Calculated properties

Q: What does PBEsol give for ordered Ge₀.₅Si₀.₅NbSb (#115)?
A: The c33 is 275.6 GPa, the c44 is 103.5 GPa, the ħω_p (directional average) is 2.328 eV, the in-plane Drude plasma frequency is 2.338 eV, the Drude plasma energy ħω_p along the c axis is 2.309 eV and the bulk resistivity × MFP, directional mean is 44.31 10⁻¹⁶ Ω m².

Task: estimate the LDA result for ordered Sn₂Se₀.₅S₂.₅ (#6).
Answer: density of states within about 0.4 eV of the Fermi energy 0.338 states/eV per atom and formation energy referenced to the R-3m phases of Sn₂Se₃ and Sn₂S₃ -1.581 meV atom⁻¹